We ran r2SCAN and r2SCAN+rVV10 on Ag2 Al2 S1 Te3 (space group C2, No. 5) and found that its largest Pockels coefficient is 3.66 pm/V, its largest n3r is 70.4 pm/V and its largest n3r over the permittivity along the field is 7.45 pm/V.

We ran DFT-r2SCAN on Ge1 Nb2 O6 (space group R3, No. 146) and found that its largest Pockels coefficient is 9.65 pm/V, its largest n3r is 116 pm/V and its largest n3r over the permittivity along the field is 2.37 pm/V.

We ran DFT-r2SCAN on the lithium oxide Li2O2 (space group P-62m, No. 189) and found that its largest Pockels coefficient is 0.50 pm/V, its largest n3r is 1.83 pm/V and its largest n3r over the permittivity along the field is 0.27 pm/V.

When the magnesium molybdenum oxide Mg2Mo3O8 (space group P63mc, No. 186) is calculated with r2SCAN and r2SCAN+U, the largest Pockels coefficient is 9.92 pm/V, the largest n3r is 72.8 pm/V and the largest n3r over the permittivity along the field is 10.1 pm/V.

When Tb3GaO6 (space group Cmc21) is calculated with DFT-r2SCAN, the largest Pockels coefficient is 1.93 pm/V, the largest n3r is 15.4 pm/V and the largest n3r over the permittivity along the field is 1.16 pm/V.

We ran DFT-r2SCAN on the scandium tungsten nitride ScWN3 (space group R3c, No. 161) and found that its largest Pockels coefficient is 14.0 pm/V, its largest n3r is 442 pm/V and its largest n3r over the permittivity along the field is 16.2 pm/V.

We ran DFT-r2SCAN on Ag2GaBSe4 (space group I-4) and found that its largest Pockels coefficient is 4.37 pm/V, its largest n3r is 97.7 pm/V and its largest n3r over the permittivity along the field is 9.06 pm/V.

When the potassium lithium beryllium fluoride KLiBeF4 (space group P63, No. 173) is calculated with DFT-r2SCAN, the largest Pockels coefficient is 0.66 pm/V, the largest n3r is 1.60 pm/V and the largest n3r over the permittivity along the field is 0.33 pm/V.

When Mg4 N12 P6 Te1 (space group I-43m, No. 217) is calculated with DFT-r2SCAN, the largest Pockels coefficient is 0.94 pm/V, the largest n3r is 7.20 pm/V, the largest n3r over the permittivity along the field is 0.93 pm/V and the refractive index is 1.97.

We ran r2SCAN and r2SCAN+rVV10 on γ-ZrP (Zr(H2PO4)(PO4)·2H2O) and found that its largest Pockels coefficient is 1.13 pm/V, its largest n3r is 4.36 pm/V and its largest n3r over the permittivity along the field is 0.61 pm/V.

We ran r2SCAN and r2SCAN+rVV10 on the mercury cadmium sulfide HgCd2S3 (space group Cmc21, No. 36) and found that its largest Pockels coefficient is 6.94 pm/V, its largest n3r is 112 pm/V and its largest n3r over the permittivity along the field is 9.20 pm/V.

We ran r2SCAN and r2SCAN+rVV10 on the barium strontium magnesium phosphide BaSrMgP2 (space group Cmc21, No. 36) and found that its largest Pockels coefficient is 4.17 pm/V, its largest n3r is 81.9 pm/V and its largest n3r over the permittivity along the field is 5.64 pm/V.

We ran r2SCAN and r2SCAN+rVV10 on WTe2 (space group R3m) and found that its largest Pockels coefficient is 2.01 pm/V, its largest n3r is 44.4 pm/V and its largest n3r over the permittivity along the field is 5.55 pm/V.

We ran DFT-r2SCAN on As1 O5 Sb1 (space group P212121, No. 19) and found that its largest Pockels coefficient is 0.57 pm/V, its largest n3r is 3.21 pm/V and its largest n3r over the permittivity along the field is 0.44 pm/V.

We ran DFT-r2SCAN on Cu2 O2 S1 Se1 Y2 (space group P4mm, No. 99) and found that its largest Pockels coefficient is 1.10 pm/V, its largest n3r is 18.0 pm/V and its largest n3r over the permittivity along the field is 1.00 pm/V.

We ran DFT-r2SCAN on Nb12WO33 (space group C2) and found that its largest Pockels coefficient is 11.1 pm/V, its largest n3r is 126 pm/V and its largest n3r over the permittivity along the field is 2.75 pm/V.